Relaxed structures from a DFT study of the etch step (*O)3Si(OCH3) + HF(g) + NH3(g) → (*O)3SiF + CH3OH(g) + NH3(g) (HF replacing OCH3, with NH3 as the proton's relay) on α-cristobalite SiO2(101) with 4.9 OCH3 per nm²

They can include metastable forms, forms that only their symmetry keeps from distorting, and reference structures, such as a clean host or a free molecule. Many lattices were held, and may come from another functional. Learned potentials proposed many of the starting structures, and made any amorphous part.

A slab (8 C, 1 F, 36 H, 1 N, 64 O and 32 Si atoms), relaxed in r2SCAN+rVV10 with the first 40 atoms held:
142
Lattice="12.8567 0 0 -2.0524 12.6918 0 0 0 25" pbc="T T F"
H 7.08 2.814 6
H 3.353 5.987 6
H -0.375 9.16 6
H 8.755 12.333 6
H 1.73 0.184 6.474
H 10.859 3.357 6.474
H 7.132 6.53 6.474
H 3.405 9.703 6.474
O 5.86 1.102 7.332
O 2.133 4.275 7.332
O 11.262 7.448 7.332
O 7.535 10.621 7.332
Si 6.589 2.542 7.355
Si 2.862 5.715 7.355
Si -0.866 8.888 7.355
Si 8.264 12.061 7.355
Si 2.254 0.295 7.843
O 9.267 0.518 7.774
Si 11.383 3.467 7.843
O 5.539 3.691 7.774
Si 7.656 6.64 7.843
O 1.812 6.864 7.774
Si 3.929 9.813 7.843
O 10.941 10.037 7.774
O 0 2.816 7.898
O 9.129 5.989 7.898
O 5.402 9.162 7.898
O 1.675 12.335 7.898
Si 5.232 0.017 8.345
O 2.383 1.84 8.29
Si 1.505 3.19 8.345
O 11.512 5.013 8.29
Si 10.634 6.363 8.345
O 7.785 8.186 8.29
Si 6.907 9.536 8.345
O 4.058 11.358 8.29
O 7.806 2.577 8.414
O 4.078 5.75 8.414
O 0.351 8.923 8.414
O 9.481 12.096 8.414
Si 9.106 1.719 8.846
Si 5.375 4.893 8.839
Si 10.777 11.238 8.841
O 10.408 2.677 8.867
O 6.681 5.845 8.869
Si 1.651 8.063 8.85
O 2.953 9.022 8.867
O -0.773 12.191 8.869
O 5.265 0.633 9.846
O 1.53 3.84 9.826
O 10.651 7.005 9.826
O 6.959 10.166 9.829
O 8.926 1.122 10.334
O 5.15 4.282 10.313
O 1.473 7.466 10.342
O 10.555 10.63 10.318
Si 4.723 0.367 11.345
O 0.251 2.142 11.321
Si 0.996 3.577 11.325
Si 10.118 6.755 11.327
O 5.623 8.492 11.323
Si 6.39 9.913 11.315
O 9.393 5.316 11.371
O 1.919 11.632 11.353
O 9.078 7.915 11.744
O 5.363 11.097 11.687
Si 9.544 1.296 11.819
O 3.681 1.528 11.763
O 7.273 3.771 11.801
Si 5.81 4.45 11.776
O -0.045 4.726 11.77
Si 2.086 7.622 11.834
O -0.202 10.105 11.841
Si -1.663 10.792 11.791
O 11.018 0.641 11.911
O 3.561 6.975 11.929
O 9.664 2.849 12.238
O 5.972 6.007 12.173
O -1.495 12.348 12.193
Si 12.54 1.011 12.319
Si 8.754 4.184 12.323
Si 5.085 7.35 12.329
O 2.196 9.177 12.261
Si 1.291 10.513 12.322
O 5.93 0.408 12.423
O 2.24 3.628 12.358
O 11.364 6.838 12.351
O 7.598 9.966 12.389
O 8.562 0.518 12.838
Si 3.527 2.753 12.8
O 4.836 3.706 12.83
Si -0.237 5.945 12.823
Si 8.895 9.11 12.824
O 10.218 10.052 12.845
Si 5.203 12.259 12.802
O 1.111 6.845 12.862
O -0.19 1.586 13.829
O 8.697 4.768 13.829
O 5.222 7.905 13.844
O 1.266 11.117 13.83
O 3.307 2.166 14.298
O -0.597 5.448 14.315
O 8.621 8.578 14.324
O 4.982 11.65 14.287
H 7.071 3.742 14.672
H 0.59 3.782 14.705
H 9.663 6.815 14.718
H -0.325 10.059 14.672
H 6.592 6.633 14.762
H 6.192 10.033 14.78
H 1.123 0.392 14.906
C 8.114 3.99 14.886
C 0.708 10.353 14.894
H 6.965 11.634 14.944
C 0.094 0.765 14.957
H 8.669 3.061 15.043
C 5.621 7.098 14.952
H 10.58 8.316 15.011
H 10.209 12.606 15.017
H 3.084 4.077 15.132
C 9.593 7.845 15.077
H 1.302 9.452 15.084
C 6.034 11.074 15.071
C 0.294 4.732 15.16
H 4.879 6.319 15.159
H 4.271 0.574 15.31
C 3.382 3.064 15.416
H 1.185 5.332 15.375
H 3.54 12.316 15.413
H 4.399 3.082 15.816
H 8.153 4.583 15.8
H 5.704 7.752 15.823
H 0.708 10.975 15.791
N 5.01 0.274 15.944
H -0.027 1.377 15.853
H -0.229 4.528 16.097
H 9.269 7.845 16.119
H 5.73 11.125 16.119
H 2.692 2.703 16.184
H 5.844 1.434 16.378
F 6.395 2.243 16.641
H 2.533 12.462 16.713

A slab (8 C, 1 F, 36 H, 1 N, 64 O and 32 Si atoms), relaxed in r2SCAN+rVV10 with the first 40 atoms held:
142
Lattice="12.8567 0 0 -2.0524 12.6918 0 0 0 25" pbc="T T F"
H 7.08 2.814 6
H 3.353 5.987 6
H -0.375 9.16 6
H 8.755 12.333 6
H 1.73 0.184 6.474
H 10.859 3.357 6.474
H 7.132 6.53 6.474
H 3.405 9.703 6.474
O 5.86 1.102 7.332
O 2.133 4.275 7.332
O 11.262 7.448 7.332
O 7.535 10.621 7.332
Si 6.589 2.542 7.355
Si 2.862 5.715 7.355
Si -0.866 8.888 7.355
Si 8.264 12.061 7.355
Si 2.254 0.295 7.843
O 9.267 0.518 7.774
Si 11.383 3.467 7.843
O 5.539 3.691 7.774
Si 7.656 6.64 7.843
O 1.812 6.864 7.774
Si 3.929 9.813 7.843
O 10.941 10.037 7.774
O 0 2.816 7.898
O 9.129 5.989 7.898
O 5.402 9.162 7.898
O 1.675 12.335 7.898
Si 5.232 0.017 8.345
O 2.383 1.84 8.29
Si 1.505 3.19 8.345
O 11.512 5.013 8.29
Si 10.634 6.363 8.345
O 7.785 8.186 8.29
Si 6.907 9.536 8.345
O 4.058 11.358 8.29
O 7.806 2.577 8.414
O 4.078 5.75 8.414
O 0.351 8.923 8.414
O 9.481 12.096 8.414
Si 9.106 1.719 8.845
Si 5.377 4.892 8.842
Si 1.65 8.064 8.849
Si 10.777 11.237 8.843
O 10.408 2.676 8.867
O 6.68 5.847 8.867
O 2.952 9.022 8.867
O -0.774 12.192 8.868
O 5.257 0.633 9.847
O 1.526 3.835 9.828
O 10.655 7.016 9.822
O 6.956 10.166 9.828
O 8.919 1.121 10.331
O 5.171 4.281 10.319
O 1.467 7.465 10.338
O 10.561 10.634 10.323
Si 4.701 0.38 11.342
O 0.226 2.147 11.323
Si 0.977 3.578 11.324
O 9.337 5.327 11.302
Si 10.088 6.756 11.309
O 5.581 8.516 11.32
Si 6.37 9.925 11.309
O 1.874 11.655 11.35
O 9.056 7.923 11.726
O 5.356 11.125 11.664
Si 9.528 1.304 11.818
O 3.671 1.553 11.756
Si 5.802 4.469 11.796
O -0.062 4.735 11.755
Si 2.065 7.629 11.833
Si -1.678 10.796 11.805
O 10.997 0.638 11.925
O 7.263 3.79 11.876
O 3.537 6.976 11.948
O -0.217 10.111 11.879
O 9.667 2.862 12.215
O 5.958 6.033 12.166
O 2.188 9.187 12.246
O -1.515 12.354 12.205
Si 12.519 1.017 12.325
Si 8.768 4.204 12.314
Si 5.063 7.368 12.33
Si 1.283 10.523 12.329
O 5.902 0.408 12.427
O 2.21 3.632 12.369
O 11.316 6.814 12.356
O 7.572 9.966 12.389
O 8.533 0.545 12.84
Si 3.51 2.771 12.802
O 4.803 3.741 12.835
Si -0.263 5.945 12.815
Si 8.871 9.109 12.817
O 10.19 10.055 12.846
Si 5.185 12.271 12.795
O 1.071 6.866 12.855
O -0.212 1.603 13.832
O 8.844 4.828 13.801
O 5.211 7.928 13.842
O 1.305 11.114 13.842
O 3.295 2.173 14.298
O -0.609 5.436 14.309
O 8.588 8.566 14.311
O 4.968 11.632 14.268
H 0.624 3.805 14.7
H 6.486 6.549 14.746
H 9.755 6.876 14.675
H 0.259 9.519 14.709
H 6.255 10.079 14.774
H 1.06 0.377 14.921
C 1.038 10.254 14.947
C 0.042 0.779 14.966
H 9.772 3.378 14.969
C 8.892 4.028 14.989
C 5.574 7.115 14.956
H 6.923 11.722 14.99
H 10.133 12.64 15.025
H 7.988 3.424 15.106
C 9.557 7.866 15.093
H 10.495 8.43 15.148
C 6.025 11.103 15.075
H 3.062 4.069 15.161
C 0.304 4.748 15.153
H 4.767 6.42 15.213
H 1.948 9.722 15.242
H 4.272 0.584 15.264
C 3.386 3.058 15.425
H 1.181 5.372 15.362
H 3.515 12.291 15.389
H 4.414 3.09 15.794
H 8.973 4.709 15.837
H 5.756 7.779 15.803
H 0.691 10.869 15.781
N 5.015 0.291 15.897
H -0.066 1.398 15.858
H -0.209 4.533 16.093
H 9.148 7.759 16.1
H 5.685 11.117 16.113
H 5.9 1.44 16.219
H 2.723 2.675 16.205
F 6.495 2.242 16.401
H 2.539 12.535 16.702

A slab (8 C, 1 F, 36 H, 1 N, 64 O and 32 Si atoms), relaxed in r2SCAN+rVV10 with the first 40 atoms held:
142
Lattice="12.8567 0 0 -2.0524 12.6918 0 0 0 25" pbc="T T F"
H 7.08 2.814 6
H 3.353 5.987 6
H -0.375 9.16 6
H 8.755 12.333 6
H 1.73 0.184 6.474
H 10.859 3.357 6.474
H 7.132 6.53 6.474
H 3.405 9.703 6.474
O 5.86 1.102 7.332
O 2.133 4.275 7.332
O 11.262 7.448 7.332
O 7.535 10.621 7.332
Si 6.589 2.542 7.355
Si 2.862 5.715 7.355
Si -0.866 8.888 7.355
Si 8.264 12.061 7.355
Si 2.254 0.295 7.843
O 9.267 0.518 7.774
Si 11.383 3.467 7.843
O 5.539 3.691 7.774
Si 7.656 6.64 7.843
O 1.812 6.864 7.774
Si 3.929 9.813 7.843
O 10.941 10.037 7.774
O 0 2.816 7.898
O 9.129 5.989 7.898
O 5.402 9.162 7.898
O 1.675 12.335 7.898
Si 5.232 0.017 8.345
O 2.383 1.84 8.29
Si 1.505 3.19 8.345
O 11.512 5.013 8.29
Si 10.634 6.363 8.345
O 7.785 8.186 8.29
Si 6.907 9.536 8.345
O 4.058 11.358 8.29
O 7.806 2.577 8.414
O 4.078 5.75 8.414
O 0.351 8.923 8.414
O 9.481 12.096 8.414
Si 9.105 1.719 8.845
Si 5.376 4.893 8.839
Si 1.65 8.063 8.849
Si 10.778 11.237 8.844
O 10.409 2.676 8.868
O 6.681 5.846 8.868
O 2.952 9.022 8.867
O -0.774 12.193 8.868
O 5.257 0.635 9.845
O 1.533 3.838 9.827
O 10.654 7.013 9.822
O 6.96 10.168 9.828
O 8.916 1.121 10.331
O 5.16 4.283 10.315
O 1.466 7.457 10.335
O 10.574 10.633 10.326
Si 4.728 0.371 11.349
O 0.299 2.123 11.337
Si 1.016 3.571 11.332
O 9.417 5.298 11.347
Si 10.126 6.748 11.321
O 5.621 8.488 11.311
Si 6.391 9.906 11.312
O 1.922 11.636 11.36
O 9.073 7.892 11.749
O 5.362 11.087 11.692
Si 9.547 1.285 11.812
O 3.69 1.529 11.786
O 7.289 3.777 11.802
Si 5.826 4.454 11.776
O -0.038 4.708 11.778
Si 2.09 7.61 11.822
Si -1.658 10.785 11.809
O 11.022 0.632 11.88
O 3.564 6.958 11.905
O -0.191 10.113 11.874
O 9.671 2.834 12.241
O 5.983 6.011 12.172
O 2.21 9.166 12.24
O -1.509 12.337 12.231
Si 12.536 1.009 12.319
Si 8.776 4.18 12.313
O 11.374 6.831 12.341
Si 5.083 7.346 12.315
Si 1.313 10.507 12.331
O 5.947 0.415 12.413
O 2.263 3.641 12.36
O 7.599 9.952 12.386
O 8.579 0.499 12.839
Si 3.545 2.763 12.814
O 4.859 3.71 12.833
Si -0.23 5.937 12.82
Si 8.892 9.092 12.826
O 10.218 10.026 12.844
Si 5.208 12.254 12.802
O 1.12 6.835 12.857
O -0.245 1.619 13.819
O 8.746 4.781 13.812
O 5.2 7.909 13.829
O 1.343 11.091 13.845
O 3.331 2.204 14.322
O -0.597 5.449 14.314
O 8.606 8.561 14.323
O 4.972 11.653 14.287
H 7.196 3.702 14.725
H 0.593 3.786 14.711
H 9.634 6.783 14.689
H 6.521 6.607 14.776
H -0.054 9.846 14.772
H 6.123 10.001 14.794
C 8.232 4.004 14.902
C 5.562 7.103 14.949
C 0.945 10.268 14.937
H 6.953 11.572 14.946
H 11.199 0.595 14.957
C 12.264 0.855 14.967
H 10.552 8.273 15.034
H 10.805 12.626 15.021
H 8.836 3.107 15.062
H 3.132 4.122 15.147
C 9.563 7.804 15.072
H 1.657 9.449 15.086
C 6.002 11.048 15.076
C 0.29 4.735 15.164
H 4.795 6.348 15.155
H 4.298 0.636 15.339
C 3.441 3.111 15.429
H 1.178 5.338 15.386
H 3.549 12.352 15.422
H 12.468 1.464 15.85
H 4.471 3.135 15.795
H 8.268 4.62 15.801
H 5.653 7.762 15.814
H 0.918 10.889 15.834
N 5.045 0.326 15.959
H -0.239 4.53 16.097
H 9.222 7.78 16.109
H 5.7 11.12 16.123
H 2.779 2.754 16.221
H 5.915 1.467 16.377
F 6.5 2.25 16.643
H 2.575 12.533 16.743

A slab (7 C, 1 F, 29 H, 63 O and 32 Si atoms), relaxed in r2SCAN+rVV10 with the first 40 atoms held:
132
Lattice="12.8567 0 0 -2.0524 12.6918 0 0 0 25" pbc="T T F"
H 7.08 2.814 6
H 3.353 5.987 6
H -0.375 9.16 6
H 8.755 12.333 6
H 1.73 0.184 6.474
H 10.859 3.357 6.474
H 7.132 6.53 6.474
H 3.405 9.703 6.474
O 5.86 1.102 7.332
O 2.133 4.275 7.332
O 11.262 7.448 7.332
O 7.535 10.621 7.332
Si 6.589 2.542 7.355
Si 2.862 5.715 7.355
Si -0.866 8.888 7.355
Si 8.264 12.061 7.355
Si 2.254 0.295 7.843
O 9.267 0.518 7.774
Si 11.383 3.467 7.843
O 5.539 3.691 7.774
Si 7.656 6.64 7.843
O 1.812 6.864 7.774
Si 3.929 9.813 7.843
O 10.941 10.037 7.774
O 0 2.816 7.898
O 9.129 5.989 7.898
O 5.402 9.162 7.898
O 1.675 12.335 7.898
Si 5.232 0.017 8.345
O 2.383 1.84 8.29
Si 1.505 3.19 8.345
O 11.512 5.013 8.29
Si 10.634 6.363 8.345
O 7.785 8.186 8.29
Si 6.907 9.536 8.345
O 4.058 11.358 8.29
O 7.806 2.577 8.414
O 4.078 5.75 8.414
O 0.351 8.923 8.414
O 9.481 12.096 8.414
Si 9.105 1.719 8.844
Si 5.378 4.892 8.85
Si 1.646 8.064 8.842
Si 10.779 11.238 8.84
O 10.408 2.675 8.867
O 6.68 5.85 8.866
O 2.954 9.017 8.869
O -0.773 12.192 8.868
O 5.275 0.663 9.827
O 1.544 3.832 9.827
O 10.675 7.002 9.829
O 6.93 10.131 9.852
O 8.916 1.109 10.327
O 5.201 4.299 10.341
O 1.403 7.465 10.318
O 10.57 10.634 10.32
Si 4.733 0.379 11.318
O 0.224 2.132 11.289
Si 0.986 3.556 11.316
O 9.345 5.331 11.321
Si 10.127 6.745 11.323
O 1.98 11.618 11.304
Si 6.428 9.881 11.367
O 5.697 8.451 11.462
O -0.048 4.714 11.743
O 3.538 6.939 11.746
O 9.117 7.931 11.738
Si 9.557 1.291 11.801
O 3.674 1.512 11.752
Si 5.808 4.446 11.835
Si 2.069 7.602 11.783
O -0.156 10.129 11.816
Si -1.621 10.803 11.781
O 5.388 11.054 11.772
O 11.018 0.611 11.886
O 7.286 3.797 11.921
O 9.701 2.85 12.187
O 2.222 9.153 12.214
O -1.471 12.36 12.183
Si 12.535 1.003 12.302
Si 8.804 4.191 12.325
O 5.922 5.993 12.287
Si 1.348 10.506 12.282
O 5.962 0.437 12.373
O 2.206 3.58 12.375
O 11.35 6.777 12.379
Si 4.985 7.311 12.365
O 7.662 9.978 12.409
O 8.569 0.545 12.844
Si 3.496 2.723 12.82
O 4.828 3.642 12.836
Si -0.217 5.914 12.821
O 1.116 6.835 12.836
Si 8.963 9.118 12.831
O 10.286 10.054 12.848
Si 5.217 12.289 12.787
O -0.225 1.59 13.808
O 8.93 4.765 13.833
O 1.377 11.131 13.779
O 4.706 7.777 13.882
O 3.207 2.192 14.319
O -0.503 5.387 14.32
O 8.723 8.577 14.331
F 5 11.746 14.255
H 0.653 3.702 14.732
H 9.864 6.878 14.719
H 6.122 9.066 14.696
H 4.32 0.491 14.764
H 10.184 3.432 14.824
H -0.167 10.216 14.836
H 1.137 0.443 14.876
C 0.102 0.79 14.943
H 6.458 7.336 14.923
C 5.667 8.09 14.885
C 0.914 10.388 14.904
C 9.233 3.954 14.966
H 1.428 9.424 14.977
H 10.235 12.619 15.028
C 4.188 1.52 15.11
H 5.15 2.042 15.072
H 8.439 3.222 15.15
C 0.481 4.714 15.109
H 1.429 5.263 15.108
C 9.714 7.892 15.097
H 10.67 8.427 15.072
H -0.009 1.415 15.831
H 9.314 4.614 15.832
H 5.144 8.12 15.842
H 1.125 10.973 15.801
H 3.83 1.515 16.141
H 0.101 4.661 16.131
H 9.358 7.848 16.128

A slab (7 C, 1 F, 29 H, 63 O and 32 Si atoms), relaxed in r2SCAN+rVV10 with the first 40 atoms held:
132
Lattice="12.8567 0 0 -2.0524 12.6918 0 0 0 25" pbc="T T F"
H 7.08 2.814 6
H 3.353 5.987 6
H -0.375 9.16 6
H 8.755 12.333 6
H 1.73 0.184 6.474
H 10.859 3.357 6.474
H 7.132 6.53 6.474
H 3.405 9.703 6.474
O 5.86 1.102 7.332
O 2.133 4.275 7.332
O 11.262 7.448 7.332
O 7.535 10.621 7.332
Si 6.589 2.542 7.355
Si 2.862 5.715 7.355
Si -0.866 8.888 7.355
Si 8.264 12.061 7.355
Si 2.254 0.295 7.843
O 9.267 0.518 7.774
Si 11.383 3.467 7.843
O 5.539 3.691 7.774
Si 7.656 6.64 7.843
O 1.812 6.864 7.774
Si 3.929 9.813 7.843
O 10.941 10.037 7.774
O 0 2.816 7.898
O 9.129 5.989 7.898
O 5.402 9.162 7.898
O 1.675 12.335 7.898
Si 5.232 0.017 8.345
O 2.383 1.84 8.29
Si 1.505 3.19 8.345
O 11.512 5.013 8.29
Si 10.634 6.363 8.345
O 7.785 8.186 8.29
Si 6.907 9.536 8.345
O 4.058 11.358 8.29
O 7.806 2.577 8.414
O 4.078 5.75 8.414
O 0.351 8.923 8.414
O 9.481 12.096 8.414
Si 9.105 1.719 8.843
Si 5.377 4.892 8.845
Si 1.65 8.065 8.845
Si 10.779 11.238 8.844
O 10.408 2.674 8.867
O 6.68 5.848 8.867
O 2.953 9.022 8.867
O -0.774 12.193 8.867
O 5.261 0.655 9.831
O 1.533 3.829 9.829
O 10.667 6.999 9.83
O 6.935 10.172 9.832
O 8.907 1.114 10.327
O 5.18 4.287 10.328
O 1.454 7.461 10.328
O 10.579 10.635 10.327
Si 4.684 0.405 11.316
O 0.188 2.16 11.312
Si 0.961 3.58 11.317
O 9.312 5.338 11.316
Si 10.092 6.755 11.317
O 5.59 8.489 11.298
Si 6.367 9.903 11.319
O 1.861 11.677 11.312
O 3.667 1.583 11.727
O -0.061 4.759 11.721
O 9.075 7.941 11.712
O 5.336 11.084 11.722
Si 9.522 1.3 11.811
Si 5.789 4.464 11.815
Si 2.062 7.638 11.816
Si -1.671 10.812 11.814
O 10.983 0.625 11.918
O 7.255 3.795 11.918
O 3.528 6.973 11.919
O -0.207 10.138 11.915
O 9.667 2.86 12.199
O 5.937 6.024 12.206
O 2.204 9.202 12.203
O -1.515 12.375 12.199
Si 12.501 1.025 12.321
Si 8.771 4.2 12.323
Si 5.045 7.367 12.328
Si 1.309 10.542 12.316
O 5.902 0.436 12.383
O 2.174 3.619 12.383
O 11.302 6.79 12.388
O 7.57 9.95 12.394
O 8.515 0.556 12.838
Si 3.476 2.773 12.815
O 4.794 3.716 12.844
Si -0.25 5.944 12.814
O 1.064 6.894 12.845
Si 8.882 9.113 12.818
O 10.189 10.075 12.847
Si 5.169 12.291 12.772
O -0.245 1.618 13.824
O 8.881 4.782 13.831
O 5.15 7.969 13.823
O 1.42 11.144 13.818
F 4.957 11.723 14.23
O 3.192 2.224 14.308
O -0.53 5.391 14.306
O 8.622 8.546 14.305
H 4.353 0.551 14.742
H 0.665 3.729 14.699
H 6.485 6.653 14.733
H 9.828 6.902 14.732
H 0.991 0.318 14.875
H 10.155 3.492 14.851
C 0.019 0.811 14.969
C 9.174 3.964 14.962
C 5.602 7.254 14.969
H 0.658 9.61 15.016
H 2.437 9.741 14.967
C 1.501 10.308 14.971
H 12.095 0.055 15.108
C 4.175 1.566 15.107
H 5.118 2.123 15.108
H 8.411 3.189 15.097
C 0.456 4.725 15.096
H 1.387 5.302 15.128
C 9.616 7.908 15.104
H 10.545 8.49 15.118
H 4.809 6.603 15.352
H 5.871 7.988 15.729
H 0.036 1.469 15.84
H 9.184 4.61 15.842
H 1.475 10.953 15.851
H 3.79 1.521 16.128
H 0.057 4.636 16.109
H 9.225 7.844 16.122

A slab (7 C, 1 F, 29 H, 63 O and 32 Si atoms), relaxed in r2SCAN+rVV10 with the first 40 atoms held:
132
Lattice="12.8567 0 0 -2.0524 12.6918 0 0 0 25" pbc="T T F"
H 7.08 2.814 6
H 3.353 5.987 6
H -0.375 9.16 6
H 8.755 12.333 6
H 1.73 0.184 6.474
H 10.859 3.357 6.474
H 7.132 6.53 6.474
H 3.405 9.703 6.474
O 5.86 1.102 7.332
O 2.133 4.275 7.332
O 11.262 7.448 7.332
O 7.535 10.621 7.332
Si 6.589 2.542 7.355
Si 2.862 5.715 7.355
Si -0.866 8.888 7.355
Si 8.264 12.061 7.355
Si 2.254 0.295 7.843
O 9.267 0.518 7.774
Si 11.383 3.467 7.843
O 5.539 3.691 7.774
Si 7.656 6.64 7.843
O 1.812 6.864 7.774
Si 3.929 9.813 7.843
O 10.941 10.037 7.774
O 0 2.816 7.898
O 9.129 5.989 7.898
O 5.402 9.162 7.898
O 1.675 12.335 7.898
Si 5.232 0.017 8.345
O 2.383 1.84 8.29
Si 1.505 3.19 8.345
O 11.512 5.013 8.29
Si 10.634 6.363 8.345
O 7.785 8.186 8.29
Si 6.907 9.536 8.345
O 4.058 11.358 8.29
O 7.806 2.577 8.414
O 4.078 5.75 8.414
O 0.351 8.923 8.414
O 9.481 12.096 8.414
Si 9.105 1.72 8.841
Si 5.377 4.89 8.846
Si 1.65 8.065 8.844
Si 10.78 11.237 8.843
O 10.408 2.675 8.866
O 6.678 5.85 8.866
O 2.953 9.022 8.868
O -0.773 12.193 8.868
O 5.263 0.668 9.824
O 1.541 3.838 9.824
O 10.673 7.011 9.825
O 6.901 10.143 9.849
O 8.924 1.108 10.324
O 5.194 4.262 10.321
O 1.449 7.468 10.328
O 10.583 10.634 10.327
Si 4.724 0.41 11.319
O 0.238 2.148 11.312
Si 0.989 3.579 11.318
O 9.323 5.359 11.311
Si 10.115 6.767 11.319
O 1.983 11.642 11.34
Si 6.412 9.929 11.372
O 5.653 8.515 11.506
O 3.66 1.541 11.745
O -0.047 4.74 11.734
O 9.108 7.956 11.731
Si 9.577 1.319 11.789
Si 5.822 4.429 11.804
O 3.562 6.957 11.848
Si 2.091 7.613 11.805
O -0.148 10.14 11.846
Si -1.62 10.805 11.794
O 5.39 11.115 11.794
O 11.029 0.625 11.883
O 7.296 3.77 11.888
O 9.736 2.883 12.145
O 5.96 5.987 12.188
O 2.237 9.169 12.234
O -1.468 12.365 12.188
Si 12.544 1.012 12.312
Si 8.804 4.198 12.301
Si 1.355 10.521 12.308
O 5.964 0.507 12.357
O 2.215 3.625 12.369
O 11.336 6.793 12.376
Si 5.053 7.302 12.396
O 7.669 10.033 12.381
O 8.58 0.61 12.848
Si 3.497 2.755 12.814
O 4.84 3.66 12.83
Si -0.227 5.935 12.817
O 1.103 6.863 12.839
Si 8.941 9.142 12.825
Si 5.22 12.37 12.788
O 10.282 10.056 12.858
O -0.223 1.584 13.825
O 8.916 4.758 13.814
O 1.406 11.128 13.813
O 5.054 7.624 13.974
H 4.133 9.496 14.12
O 3.196 2.225 14.31
O -0.512 5.4 14.313
O 8.636 8.605 14.313
F 4.982 11.881 14.273
H 5.88 9.455 14.491
C 4.937 8.909 14.574
H 0.649 3.716 14.715
H 9.689 6.844 14.675
H 4.334 0.542 14.763
H 1.138 0.404 14.861
H 10.102 3.4 14.85
H -0.098 10.209 14.922
C 0.985 10.373 14.946
C 0.113 0.776 14.952
C 9.152 3.934 14.952
H 1.492 9.401 14.983
C 4.166 1.563 15.119
H 5.116 2.108 15.119
H 8.34 3.212 15.09
C 0.476 4.726 15.096
H 1.422 5.278 15.094
C 9.568 7.848 15.087
H 10.545 8.344 15.117
H 10.228 12.623 15.054
H 4.713 8.764 15.633
H 0.04 1.405 15.841
H 9.199 4.586 15.826
H 1.241 10.942 15.841
H 3.778 1.531 16.139
H 0.099 4.668 16.119
H 9.172 7.78 16.101

A slab (7 C, 1 F, 29 H, 63 O and 32 Si atoms), relaxed in r2SCAN+rVV10 with the first 40 atoms held:
132
Lattice="12.8567 0 0 -2.0524 12.6918 0 0 0 25" pbc="T T F"
H 7.08 2.814 6
H 3.353 5.987 6
H -0.375 9.16 6
H 8.755 12.333 6
H 1.73 0.184 6.474
H 10.859 3.357 6.474
H 7.132 6.53 6.474
H 3.405 9.703 6.474
O 5.86 1.102 7.332
O 2.133 4.275 7.332
O 11.262 7.448 7.332
O 7.535 10.621 7.332
Si 6.589 2.542 7.355
Si 2.862 5.715 7.355
Si -0.866 8.888 7.355
Si 8.264 12.061 7.355
Si 2.254 0.295 7.843
O 9.267 0.518 7.774
Si 11.383 3.467 7.843
O 5.539 3.691 7.774
Si 7.656 6.64 7.843
O 1.812 6.864 7.774
Si 3.929 9.813 7.843
O 10.941 10.037 7.774
O 0 2.816 7.898
O 9.129 5.989 7.898
O 5.402 9.162 7.898
O 1.675 12.335 7.898
Si 5.232 0.017 8.345
O 2.383 1.84 8.29
Si 1.505 3.19 8.345
O 11.512 5.013 8.29
Si 10.634 6.363 8.345
O 7.785 8.186 8.29
Si 6.907 9.536 8.345
O 4.058 11.358 8.29
O 7.806 2.577 8.414
O 4.078 5.75 8.414
O 0.351 8.923 8.414
O 9.481 12.096 8.414
Si 9.103 1.719 8.841
Si 5.377 4.892 8.845
Si 1.651 8.064 8.847
Si 10.777 11.238 8.843
O 10.409 2.673 8.869
O 6.681 5.847 8.867
O 2.952 9.023 8.867
O -0.773 12.191 8.869
O 5.262 0.651 9.834
O 1.539 3.824 9.831
O 10.673 6.998 9.831
O 6.938 10.169 9.834
O 8.893 1.114 10.323
O 5.182 4.283 10.327
O 1.462 7.464 10.332
O 10.558 10.641 10.325
Si 4.712 0.392 11.328
O 0.249 2.122 11.326
Si 0.987 3.56 11.323
O 9.337 5.306 11.295
Si 10.103 6.729 11.317
O 5.609 8.471 11.297
Si 6.382 9.888 11.323
O 1.926 11.646 11.338
O -0.056 4.718 11.733
O 9.075 7.899 11.727
O 5.351 11.064 11.741
Si 9.533 1.283 11.795
O 3.68 1.553 11.753
Si 5.804 4.449 11.811
Si 2.069 7.625 11.824
Si -1.672 10.791 11.805
O 10.995 0.604 11.857
O 7.272 3.778 11.895
O 3.54 6.971 11.922
O -0.201 10.126 11.853
O 9.682 2.837 12.203
O 5.949 6.007 12.209
O 2.19 9.182 12.24
O -1.526 12.343 12.237
Si 12.5 1.002 12.311
Si 8.785 4.179 12.308
Si 5.061 7.353 12.331
Si 1.3 10.527 12.312
O 5.942 0.44 12.382
O 2.206 3.615 12.382
O 11.312 6.757 12.39
O 7.592 9.933 12.39
O 8.553 0.531 12.841
Si 3.497 2.757 12.827
O 4.822 3.69 12.844
Si -0.24 5.911 12.818
O 1.075 6.857 12.839
Si 8.892 9.082 12.822
O 10.214 10.025 12.843
Si 5.195 12.28 12.782
O 12.532 1.617 13.81
O 8.883 4.775 13.811
O 5.178 7.962 13.818
O 1.314 11.146 13.811
F 4.984 11.73 14.246
O 3.212 2.231 14.326
O -0.509 5.363 14.314
O 8.628 8.528 14.314
H 0.633 3.669 14.728
H 6.431 6.575 14.741
H 9.835 6.877 14.71
H 4.289 0.509 14.774
H -0.329 10.281 14.756
H 11.19 0.477 14.929
H 10.209 3.62 14.916
C 0.745 10.442 14.91
C 12.227 0.834 14.958
H 8.497 3.117 15.025
C 9.175 3.975 14.955
H 1.453 5.225 15.021
C 5.631 7.281 14.983
H -2.01 12.664 15.032
C 4.182 1.542 15.114
H 5.156 2.042 15.067
C 0.496 4.695 15.081
C 9.619 7.873 15.103
H 10.547 8.455 15.13
H 1.235 9.473 15.054
H 4.801 6.745 15.456
H 6.02 8.03 15.673
H 12.362 1.465 15.838
H 9.044 4.603 15.838
H 0.887 11.049 15.806
H 3.831 1.549 16.148
H 0.162 4.682 16.121
H 9.226 7.786 16.118
